First-principles data

When TaScO4 (Pnc2, no. 30) (uniaxial strain ε = +1.6% along [001]) is calculated with HSE06+D3(BJ), the theoretical band gap is 5.20 eV.

We ran r2SCAN meta-GGA on V2Hf2CN3 (C2/m, no. 12) ((100) in-plane biaxial strain of +3%, no out-of-plane cell relaxation) and found that its theoretical band gap is 0.00 eV.

We ran DFT (PBE) on BiAgCs2Cl6 (Fm-3m, no. 225) (using the Cs2AgInCl6 cell parameters) and found that its theoretical smallest direct gap is 2.766 eV.

When Al2GaInO6 (R3, no. 146) is calculated with MACE-MPA-0+D3(BJ) (machine-learned potential), the lowest optical phonon at the zone centre (negative if imaginary) is 154.0 cm⁻¹.

We ran r2SCAN meta-GGA on NbRu3O8 (Cmmm) (at 4 GPa) and found that its density of states within about 0.4 eV of the Fermi level is 0.486 states/eV per atom.

We ran DFT (PBEsol) on ordered Cd0.5Zn0.5O (R-3m, no. 166) and found that its density is 7.750 g/cm³, its mean distance to the nearest neighbour is 2.200 Å, its lattice constant a is 3.151 Å, its lattice constant c is 15.68 Å and its shortest distance from Cd to another atom is 2.329 Å.

When Sc2Ge2Te5 (P-3m1, no. 164) (ε_biax = -1.6% in the (10-10) plane) is calculated with HSE06 hybrid DFT, the theoretical smallest direct gap is 0.866 eV.

We ran MACE-MPA-0 (machine-learned potential) on ordered W0.5Mo0.5 (P4/mmm, no. 123) and found that its volume is 15.8 Å³/atom.